[LAK on r2SCAN geometries] a-InGaZnO4 model prepared by cooling at 3 K/ps, O atom (bonded to 4 In; to 4 In and 1 Zn without the defect; 2.88 Å from the defect) at interstitial H (charge +1; as a hydroxyl; nearest metals Zn at 2.6 Å, Ga at 2.6 Å, Zn at 2.7 Å, In at 2.8 Å and In at 3.2 Å) (remark: such values missed their lab check; a learned potential made the glass; includes a lasting rearrangement of the glass; the sign means little, as η is near 1): ¹⁷O C_Q = 1.55 MHz
[ωB97M-V//ωB97X-D3(BJ)] gas-phase dissociation nPrSH⁺ → CH3CH2CH2S⁺ (rearranged) + H, parent molecule: 1-propanethiol (remark: not checked against measurements): energy change on dissociation at 0 K = 1.47 eV
[r2SCAN-D4//ωB97X-D3(BJ)] the gas-phase dissociative ionization e⁻ + Rh(PF3)4 → Rh(PF3)3⁺ + PF3 + 2 e⁻ (remark: not checked against measurements): thermochemical threshold Eth(0 K) = 8.83 eV
[r²SCAN] β-silicon nitride in No. 176, O–C defect pair (O_i–C_N), charge +2, C1 symmetry, atom: the defect's O, with 1 C and 2 Si as neighbours: on-site IFC along the stiffest principal axis (rest of the lattice fixed) = 39.2 eV/Å², middle eigenvalue of the on-site force-constant matrix with all other atoms held fixed = 18.8 eV/Å², on-site force constant along the softest direction (all other atoms fixed) = 9.60 eV/Å²
[r2SCAN+rVV10] a single Mo adatom on two layers of pseudomorphic W on Mo(110) (remark: this method missed its lab check on metal adatoms; the added element's arrangement is assumed): adatom adsorption energy, E_ads = E(slab+atom) − E(slab) − E(atom) = -5.164 eV
[DFT-LDA] non-polar orthorhombic (Pbcn) HfO2 with uncompensated vacancies on 3.12% of the O sites, Hf32O62 supercell, zero stress (remark: not checked against measurements): total energy difference with respect to the polar Pca2_1 polymorph = 146.9 meV per formula unit
[PBEsol + Boltzmann transport with a constant mean free path] Th3P4-type La3Te4, r2SCAN lattice parameters and atomic positions (remark: not checked against measurements; without dispersion, so weakly bound layers or chains may lie too far apart): transverse Lorentz-force magnetoresistance Δρ/ρ (mean over three axes, B × MFP = 100 T nm) = 0.89 %, transverse Lorentz-force magnetoresistance Δρ/ρ (mean over three axes, B × MFP = 1000 T nm) = 18 %, longitudinal orbital magnetoresistance Δρ/ρ at Bℓ = 100 T nm, averaged over three axes = 0.40 %, longitudinal orbital magnetoresistance Δρ/ρ at Bℓ = 1000 T nm, averaged over three axes = 5.8 %
[r2SCAN+rVV10] Ru(0001) with 1.0 Cl per nm² on its terrace, etch step *RuO3 + *Cl → RuO3Cl(g) (the Ru is an adatom, and takes Cl from the terrace), 1.01 nm² cell (remark: not checked against measurements; a higher saddle may lie on the way; a lower path may exist; a structure isn't fully relaxed): activation energy barrier = 1.07 eV, barrier for the reverse step, starting from the adsorbed products = 0.44 eV